Calculations on AgMg2InS4 [Cm] with r²SCAN yield an elastic constant C44 of 16.0 GPa, an elastic constant C55 of 18.0 GPa, an elastic constant C66 of 15.3 GPa, an elastic constant C15 of 4.3 GPa, an elastic constant C25 of -0.9 GPa and an elastic constant C35 of 0.5 GPa. Calculations on hole-type charge carriers in GaTaO4 [#12] with r2SCAN + spin-orbit coupling (remark: The holes are so heavy that they may hop rather than move in bands, which the calculation assumes) yield a thermoelectric power at 900 K and a carrier density of 1e+18 cm⁻³ of 899 μV/K, a thermoelectric power at 900 K and a carrier density of 1e+19 cm⁻³ of 701 μV/K, a thermoelectric power at 900 K and a carrier density of 1e+20 cm⁻³ of 503 μV/K and a thermoelectric power at 900 K and a carrier density of 1e+21 cm⁻³ of 305 μV/K.